{"formula": "ZnY₃N (zinc yttrium nitride)", "sg": "Pmmm", "xc": "PET-OMat-S (machine-learned potential)", "formation energy from the elements [eV atom⁻¹]": -0.74}
{"formula": "KNa₂MgH₅ (potassium sodium magnesium hydride)", "sg": "Immm", "xc": "PET-OMat-S (machine-learned potential)", "compression modulus [GPa]": 25}
{"formula": "intermetallic VPd₂", "sg": "Immm", "case": "-2.4% strain along [001], no Poisson relaxation", "xc": "AM05", "D(E) averaged from about 0.2 eV below to about 0.2 eV above EF [states/eV per atom]": 0.812, "average vF [10⁵ m/s]": 4.072, "strain-induced change in total energy [meV atom⁻¹]": 9.811, "uniaxial normal stress (compression negative) [GPa]": -9.665}
{"formula": "ordered Li₀.₅Na₀.₅NbSe₃", "sg": "Pmm2", "xc": "DFT-LDA", "theoretical VBM–CBM gap [eV]": 0.00}
{"formula": "NbTi₂RuN₄ (niobium titanium ruthenium nitride)", "sg": "P3m1", "xc": "HSE", "D(E) averaged from about 0.2 eV below to about 0.2 eV above EF [states/eV per atom]": 0.364}
{"formula": "bromellite (BeO)", "case": "+1% axial strain in the [11̄00] direction", "xc": "HISS", "theoretical minimum direct band gap [eV]": 10.76, "observed": "unstrained BeO (P63mc): band gap = 10.59 eV (ground-state structure, not zinc-blende; at Γ)"}
{"formula": "ordered NaLi₂P₀.₅Sb₀.₅", "sg": "Pmm2", "xc": "GGA-PBEsol", "remark": "doubtful", "mean high-frequency relative permittivity": 7.941, "mean long-wavelength refractive index": 2.818}
{"formula": "WAlB₄ (tungsten aluminum boride)", "sg": "P6/mmm", "xc": "MS-PBEl", "D(E) averaged from about 0.2 eV below to about 0.2 eV above EF [states/eV per atom]": 0.345}
{"formula": "intermetallic ScIn₃", "sg": "I4/mmm", "xc": "r2SCAN+SOC", "D(E) averaged from about 0.2 eV below to about 0.2 eV above EF [states/eV per atom]": 0.524, "average vF [10⁵ m/s]": 7.202}
{"formula": "Ga₅NP₄", "sg": "Imm2", "xc": "GFN1-xTB (tight binding)", "lowest ω_opt(Γ) (< 0 if imaginary) [1/cm]": 72.65}
{"formula": "intermetallic CoNiCuAl₃", "sg": "P3m1", "case": "(112̄0)-plane biaxial strain: +1.6%", "xc": "DFT-LDA", "D(E) averaged from about 0.2 eV below to about 0.2 eV above EF [states/eV per atom]": 0.410}
{"formula": "AsFCl₂", "sg": "Cm", "case": "at a pressure of 1.5 GPa", "xc": "HSE06+D3(BJ)", "mean atomic volume [Å^3/atom]": 23.0}
{"formula": "Na2ScPS4", "sg": "P2/m", "xc": "HSE", "remark": "without LO-TO splitting", "highest optical phonon frequency at Γ [1/cm]": 378}
{"formula": "Ca₂PdCuN₂ (calcium palladium copper nitride)", "sg": "Pmmm", "xc": "MS1", "theoretical VBM–CBM gap [eV]": 0.00}
{"formula": "Sn₂TeSe₂S₄", "sg": "C2", "xc": "DFT-LDA", "remark": "doubtful: it includes the strain energy of another functional's geometry", "ΔE_mix vs. P3̄1m Sn₂TeS₆ and P3̄1m Sn₂TeSe₆ [meV atom⁻¹]": 2.435}
{"formula": "ordered In₀.₅Ga₀.₅S₀.₅Te₀.₅", "sg": "P3̄m1", "case": "(0001)-plane biaxial strain: -0.5%", "xc": "PET-MAD-S 1.6+D3(BJ) (machine-learned potential)", "strain-induced change in total energy [meV atom⁻¹]": 0.345, "mean in-plane stress σ∥ (positive = tensile) [GPa]": -0.400}